First-principles data

Within r²SCAN, NaLiPd3O4 (space group Imm2) (remark: doubtful: the cell and its end members may not have kept one structure) is found to have an energy of mixing from Na2Pd3O4 and Li2Pd3O4 in the Immm structure of 7.052 meV/atom.